First-principles data

Cd3Mg3SeTe5 (Cm)
functional: GGA-PBEsol
formation enthalpy: -0.65 eV per atom

ordered In0.5Ga0.5Te (P3m1)
functional: PET-OMat-S+D3(BJ) (machine-learned potential)
formation enthalpy: -0.29 eV per atom

Ti5C2N3 (R-3m)
functional: GGA-PBE
formation enthalpy: -1.43 eV per atom

Ga4PSb3 (Pmm2)
functional: PET-OMAD-S (machine-learned potential)
formation enthalpy: -0.16 eV per atom